First-principles data

r2SCAN run on RuIr3O8 (#148), neutral vacancy on the Ir sublattice, 24-site supercell finished: mean radial displacement of the defect's first coordination shell (positive outward) = 0.194 Å, greatest distance moved by any host atom = 0.219 Å
rVV10 run on PuBr3 (Cmcm), neutral Br-on-Pu antisite, 24-atom cell finished: mean radial displacement of the defect's first coordination shell (positive outward) = 0.142 Å, greatest distance moved by any host atom = 0.355 Å
r2SCAN run on AgCu5P (#123), neutral vacancy on the Cu sublattice (11-fold site), 28-site supercell finished: mean radial displacement of the defect's first coordination shell (positive outward) = -0.011 Å, greatest distance moved by any host atom = 0.104 Å
PBEsol run on MgAuF5 (#2), neutral vacancy on the F sublattice (site 2 of 3), 28-site supercell finished: mean radial displacement of the defect's first coordination shell (positive outward) = 0.138 Å, greatest distance moved by any host atom = 0.266 Å
r2SCAN run on ordered Sn0.125Ge0.6875Si0.1875 (#6), neutral vacancy on the Ge sublattice (site 2 of 11), 32-site supercell (remark: doubtful: a label or description may not fit the structure that was computed) finished: mean radial displacement of the defect's first coordination shell (positive outward) = -0.595 Å, greatest distance moved by any host atom = 2.180 Å
r2SCAN run on Mg5CuZn4 (#123), neutral Mg antisite on the Zn site (14-fold site), 40-site supercell finished: mean radial displacement of the defect's first coordination shell (positive outward) = 0.051 Å, greatest distance moved by any host atom = 0.165 Å
r2SCAN run on Hf2MoFe3 (R-3m), neutral Fe-on-Hf antisite, 24-atom cell (remark: not the ground state) finished: mean radial displacement of the defect's first coordination shell (positive outward) = -0.028 Å, greatest distance moved by any host atom = 0.096 Å
r2SCAN run on LiRaAgAs2 (I-4m2), neutral Ra vacancy, 25-atom cell finished: mean radial displacement of the defect's first coordination shell (positive outward) = -0.096 Å, greatest distance moved by any host atom = 0.342 Å
HSE06 run on GaAl4B3N8 (Cm), neutral Ga-on-Al antisite (site 4 of 4), 32-atom cell finished: mean radial displacement of the defect's first coordination shell (positive outward) = 0.045 Å, greatest distance moved by any host atom = 0.052 Å
PBEsol run on IrCo5 (Cm), neutral Co vacancy (site 2 of 5), 36-atom cell finished: mean radial displacement of the defect's first coordination shell (positive outward) = -0.013 Å, greatest distance moved by any host atom = 0.050 Å
r2SCAN run on Cd6S5Se (#47), neutral vacancy on the Cd sublattice (site 3 of 4), 24-site supercell finished: mean radial displacement of the defect's first coordination shell (positive outward) = 0.102 Å, greatest distance moved by any host atom = 0.187 Å
r2SCAN run on CrPt2 (#69), neutral vacancy on the Pt sublattice, 36-site supercell finished: mean radial displacement of the defect's first coordination shell (positive outward) = -0.033 Å, greatest distance moved by any host atom = 0.052 Å